{"formula": "low-density a-InGaZnO4 model with ρ = 5.53 g·cm⁻³", "case": "Zn atom (bonded to 4 O; 3.15 Å from the defect) at an O vacancy holding one H (charge -1; as H on metal; the missing O was bonded to 2 In and 1 Zn; nearest metals In at 2.0 Å, In at 2.1 Å, Zn at 2.7 Å, Zn at 3.5 Å and In at 3.6 Å)", "xc": "DFT-r2SCAN", "remark": "not checked against measurements; a learned potential made the glass; it may ionize in a larger cell; metals trap two of the electrons, and in HSE06 such forms are almost never as stable as charge +1; without the cell's charged background, about 0.2 eV higher per unit of positive charge; with the core hole its sign may differ", "Zn 1s binding energy shift without final-state effects, relative to the Zn average in the defect-free film [eV]": -0.19, "change in the atom's initial-state Zn 1s binding energy on introducing the defect [eV]": 0.14}